{"formula": "PH3(a) → PH2(a) + H(a) on the (110) face of CsCl-prototype RuSi terminated by both Ru and Si", "xc": "optB88-vdW//rev-vdW-DF2", "remark": "the same calculation in rev-vdW-DF2 missed its lab check; the saddle is mainly another motion than the bond's breaking", "E_a from the adsorbed reactant [eV]": 0.34, "transition-state energy relative to the gas-phase reactant [eV]": -1.07}
{"formula": "sinoite (Si2N2O)", "case": "N_{O}–N_{O} center, charge +2, C1 but nearly Cs symmetry, atom: the other of the defect's two N, with 1 N and 2 Si as neighbours", "xc": "r2SCAN meta-GGA", "Einstein wavenumber ν̃_E in the stiffest direction with the remaining atoms held fixed [1/cm]": 1024, "Einstein wavenumber along the intermediate principal axis (all other atoms fixed) [1/cm]": 737, "ν̃_E (softest axis, all other atoms fixed) [1/cm]": 459}
{"formula": "amorphous In-Ga-Zn oxide (In:Ga:Zn = 5:1:6)", "case": "Zn atom (neighbours O at 1.93, 1.94 and 2.05 Å; H at 1.66 Å; nearest metal Zn at 2.92 Å; 1.66 Å from the defect) at interstitial H (charge -1; as H on metal; nearest metals Zn at 1.7 Å, In at 2.0 Å, In at 2.6 Å, Zn at 3.0 Å and Ga at 3.1 Å)", "xc": "HSE06 on r2SCAN geometries", "remark": "such values missed their lab check; a learned potential made the glass; usually not the lowest form at this charge", "⁶⁷Zn quadrupole coupling C_Q (eQV_zz/h) [MHz]": 9.4, "η (EFG)": 0.53}
{"formula": "Ru solute at the Σ9(221)[1-10] STGB in fcc Cu", "case": "solute replacing Cu at 1.6 Å from the GB plane, coverage of 1 atom per 0.77 nm²", "xc": "r2SCAN meta-GGA", "remark": "this method missed its lab check", "impurity segregation energy with respect to the substitutional position in bulk Cu (negative = attractive) [eV]": 0.02}
{"formula": "HfSiO4", "sg": "I41/amd", "case": "P_{i}, lowest-energy structure on the migration pathway", "xc": "r2SCAN meta-GGA", "remark": "not checked against measurements", "min eig(P_ij), elastic dipole tensor, q = -1, E_F − E_VBM = 0 (positive for expansion) [eV]": 10.3, "middle eigenvalue of the elastic dipole tensor, charge state -1, E_F at the valence band maximum (positive for lattice expansion) [eV]": 22.1, "largest eigenvalue of the defect force-dipole tensor at charge -1, with the Fermi level at the valence band edge (positive when the defect expands the lattice) [eV]": 36.5}
{"formula": "N vacancy near the interface of Si3N4 on polar Al0.25Ga0.75N surfaces", "case": "1.2 Å into the amorphous Si3N4 from interface 1, the metal face, (0001), of Al0.25Ga0.75N against Si3N4, total charge +2, reaction: H in the N vacancy → the vacancy + H on a nearby anion", "xc": "HISS + transition-state theory with a kT/h prefactor", "remark": "one path at one site in one model; a higher saddle may be missing; more than one step, with one saddle converged; the products have a lower arrangement; not checked against measurements", "log10 of the backward rate constant in s⁻¹, including ZPE correction, at 125 °C": -17.4, "log10 of the backward rate constant in s⁻¹, including ZPE correction, at 400 °C": -4.8}
{"formula": "[Cu(NH3)(H2O)2]+ in aqueous media", "case": "T-shaped, singlet", "xc": "ωB97M-V/SMD//B3LYP-D4 with 12 explicit outer waters", "net intrinsic atomic orbital charge of the outer-sphere water molecules [e]": 0.20}
{"formula": "porous organosilicate glass (SiCOH) with two methyl groups to three Si (modelled as Si27C18O45H54)", "case": "reaction Si-CH3 + H2O → Si-OH + CH4 of one molecule with one Si-CH3 bond, at one 1.84 Å bond picked as typical, with the attacked Si bonded to 3 O and 1 C, and the leaving C to 3 H and 1 Si at angles of 110°, 111° and 111° to the bond, at the transition state", "xc": "r2SCAN+rVV10", "remark": "the glass is a bond-switching model", "net Bader charge of the silicon atom under attack [e]": 3.20, "AIM charge on the departing carbon atom [e]": -0.63, "Bader charge on the O atom of the molecule [e]": -1.35, "net Bader charge on the transferring H [e]": 0.44}
{"formula": "SiO2(101) (α-cristobalite, single SiOH: 4.9 nm⁻²)", "case": "C atom (in C3H9O3Si; bonded to 2 H, O and Si) of the adsorbed product of the step O-SiMe3* + O3 → O-SiMe2(CH2-OOOH)* (earlier: SiMe3(NMe2) binds at O-H and loses NMe2 as HNMe2), coverage = 0.61/nm2", "xc": "PBEsol ΔSCF on r2SCAN+rVV10 geometries", "remark": "its lab check passed, but had no case like this; the product may have lower forms", "C 1s XPS binding energy referred to the vacuum level of the surface before adsorption and calibrated to a single measured peak [eV]": 291.36}
{"formula": "amorphous InGaZnO4 with a low mass density of 5.53 g cm⁻³", "case": "In atom (neighbours O at 2.02, 2.07, 2.12, 2.13 and 2.64 Å; nearest metal Zn at 3.03 Å; 2.85 Å from the defect) at interstitial H (charge +1; as a hydroxyl; nearest metals Ga at 2.3 Å, Ga at 2.3 Å, Zn at 2.5 Å, In at 2.9 Å and In at 3.0 Å)", "xc": "r2SCAN ΔSCF", "remark": "not checked against measurements; a learned potential made the glass; includes a lasting rearrangement of the glass; without the cell's charged background, about 0.2 eV higher per unit of positive charge", "XPS chemical shift ΔE_b of the In 3d level relative to its mean in the defect-free film [eV]": 0.05}
{"formula": "monoclinic Hf0.5Zr0.5O2, space group P21/c, with Ti substituted on 6.25% of the cation sublattice", "case": "in-plane cell vectors of the polar phase's (001) plane scaled by -1% biaxial strain, own orientation of lowest energy, one special quasi-random Hf15Zr15Ti2O64 cell", "xc": "r2SCAN+rVV10", "average Born effective charge of Ti [e]": 5.15, "average Born effective charge of Hf [e]": 5.21, "average Born effective charge of Zr [e]": 5.29, "average Born effective charge of O [e]": -2.62}
{"formula": "gas-phase reaction GeCl3(OH) → GeCl3 + OH", "xc": "a collision-limit estimate on ωB97M(2)//PBE0-D3(BJ)", "remark": "not checked against measurements", "log₁₀ of the upper-bound high-pressure-limit rate coefficient in s⁻¹ at 200 °C": -28.2, "log₁₀ of the upper-bound high-pressure-limit rate coefficient in s⁻¹ at 300 °C": -20.2, "log₁₀ of the upper-bound high-pressure-limit rate coefficient in s⁻¹ at 400 °C": -14.6}